Simulation summary

We ran HSE06+D3 on C16H11IS (P1) and found that its calculated smallest valence-to-conduction band gap at the same k-point is 2.347 eV.

When trigonal Hf<sub>2</sub>S<sub>6</sub>Ti (P-31m, #162) is calculated with LDA, the volume is 19.5 Å^3/atom.

We ran AM05 on orthorhombic S<sub>2</sub>SnSr (Amm2, #38) and found that its E<sub>form</sub> is -1.22 eV per atom.

We ran r2SCAN on LaTlTe2 (R-3m) and found that its bulk modulus B<sub>0</sub> is 31 GPa.